Task: estimate the r2SCAN result for NaMgP (P6$_{3}$mc, #186).
Answer: formation enthalpy -0.60 eV/atom

Q: What does r2SCAN give for BaSrTi2O6 (P4mm) (remark: doubtful: it includes the strain energy of another functional's geometry)?
A: The formation enthalpy is -3.40 eV/atom.

Q: What does PBEsol give for WMnFe4 (P63mc)?
A: The formation enthalpy is 0.00 eV/atom.

Task: estimate the PBE result for Ba$_{2}$SrTi$_{3}$O$_{9}$ (Pmm2, #25).
Answer: formation enthalpy -3.11 eV/atom

Q: What does PBEsol give for In4AlBAs6 (P3m1)?
A: The formation enthalpy is -0.01 eV/atom.

Task: estimate the LDA result for ReSSe (R3m, #160) (remark: doubtful: it includes the strain energy of another functional's geometry).
Answer: formation enthalpy -0.29 eV/atom

Task: estimate the LDA result for Bi$_{2}$Sb$_{2}$Se$_{3}$Te$_{3}$ (Cm, #8) (remark: doubtful: it includes the strain energy of another functional's geometry).
Answer: formation enthalpy -0.18 eV/atom

Task: estimate the r2SCAN result for KScSn$_{2}$O$_{6}$ (P4/mmm, #123) (remark: doubtful: it includes the strain energy of another functional's geometry).
Answer: formation enthalpy -2.09 eV/atom

Task: estimate the PET-OMat-S (machine-learned potential) result for PtAu2CdZn4 (R-3m).
Answer: formation enthalpy -0.23 eV/atom

Task: estimate the PBEsol result for HfTiSi (F-43m, #216) (remark: doubtful: it includes the strain energy of another functional's geometry).
Answer: formation enthalpy 0.51 eV/atom

Q: What does PET-OMAD-S+D3(BJ) (machine-learned potential) give for 3C-SiC (F-43m)?
A: The formation enthalpy is -0.31 eV/atom.
In the lab, SiC (F-43m) shows a formation enthalpy of -65.3 kJ/mol (β, cubic, 298 K).

Task: estimate the PBE result for NbGe$_{2}$ (I4/mmm, #139) (started as MoSi2 type).
Answer: formation enthalpy -0.29 eV/atom
As measured, NbGe2 (hexagonal, P6222) has a formation enthalpy of -87.1 kJ/mol (298 K, derived from disproportionation temperature and thermodynamic data).

Q: What does r2SCAN give for NbHfSr$_{2}$O$_{6}$ (P4/mmm)?
A: The formation enthalpy is -3.33 eV/atom.

Task: estimate the r2SCAN result for HfZrTiSe6 (P3m1).
Answer: formation enthalpy -1.07 eV/atom

Task: estimate the r2SCAN result for Bi$_{4}$GaAlSb$_{6}$ (Pm, #6).
Answer: formation enthalpy 0.04 eV/atom

Task: estimate the MACE-MPA-0 (machine-learned potential) result for Bi2TiScO6 (Amm2) (remark: doubtful: it relaxed to a cell whose proportions differ from the given one's by over 8%).
Answer: formation enthalpy -2.35 eV/atom

Q: What does PBE give for Hf$_{2}$CrN$_{3}$ (I4/mmm, #139)?
A: The formation enthalpy is -1.34 eV/atom.

Task: estimate the r2SCAN result for KLiNb$_{2}$O$_{6}$ (R3m, #160) (R3m order with 70% unlike pairs).
Answer: formation enthalpy -2.50 eV/atom

Q: What does r2SCAN give for HfZr$_{2}$Nb$_{2}$N$_{5}$ (R3m, #160)?
A: The formation enthalpy is -1.61 eV/atom.

Task: estimate the PBE result for Ba$_{3}$NiP$_{2}$O (P4/mmm, #123).
Answer: formation enthalpy -1.09 eV/atom

Task: estimate the PBE+U result for Cs2Fe4GeO9 (C2).
Answer: formation enthalpy -1.77 eV/atom

Task: estimate the MACE-MPA-0 (machine-learned potential) result for Fe$_{2}$CoNi$_{2}$ (R-3m, #166).
Answer: formation enthalpy 0.06 eV/atom

Task: estimate the PBE result for Rb4PtPd (R-3m) (remark: doubtful: it includes the strain energy of another functional's geometry).
Answer: formation enthalpy 0.04 eV/atom

Task: estimate the r2SCAN result for BaSrHfTiO$_{6}$ (Pmmm, #47) (remark: doubtful: it includes the strain energy of another functional's geometry).
Answer: formation enthalpy -3.56 eV/atom